Computed values

crystal & system & theory & newly formed Si–F bond distance in the product state [Å] & newly formed Si–H bond distance in the product state [Å] \\
\hline
H/Si(100)-(2×1) with H-Si-Si-H dimers & etch step (*Si)2(*SiH)SiBr + HF(g) → (*Si)2SiBrF + *SiH2 (HF breaking the Si-Si dimer bond), simulation box with 1.18 nm² in-plane area & r2SCAN+rVV10 & 1.61 & 1.48 \\